crystal & space group & case & theory & remark & net moment [μB/atom] & observed \\
\hline
orthorhombic InCr3O4Cl4 & Pmm2 & isolated sheet, 2-layer-thick film & LDA+U & - & 0.75 & - \\
bcc Fe & Im-3m & - & PBEsol & - & 2.19 & saturation moment per atom 2.22 μB (bulk) \\
FeCoPt & P3m1 & (11-20) surface, 5.3 Å film & PBEsol & - & 1.66 & - \\
orthorhombic FeCoNi(010) slab & Imm2 & 8.8 Å thin film & PBEsol & - & 1.69 & - \\
rocksalt CrN & - & - & revPBE & not the ground state & 1.10 & - \\
FeCo2Ni & I-4m2 & (100) surface, 7.0 Å film & PBEsol & - & 1.71 & - \\
L10 FePt(101) slab & P4/mmm & 17.5 Å thin film & WC & - & 1.62 & - \\
MgZnO2 & - & (110)-oriented slab, film thickness ~8 Å, {100}-oriented with respect to the parent cubic axes, Fe in place of the outermost Zn & PBE & - & 0.49 & - \\
rhombohedral NaCoOTe(11-20) slab & R3m & 6.5 Å thin film & r²SCAN & doubtful: the cells may differ in a second way, such as a distortion that only some of them made, so their differences needn't come from the stated change & 0.73 & - \\
trigonal FeMo2(11-20) slab & P-3m1 & 10.9 Å thin film & PBE & - & 0.80 & - \\
monoclinic Na2CoRuO4 & C2/m & - & PBEsol & - & 0.59 & - \\
Heusler Ni2MnIn(110) slab & - & 4.2 Å thin film & PBEsol & - & 1.13 & - \\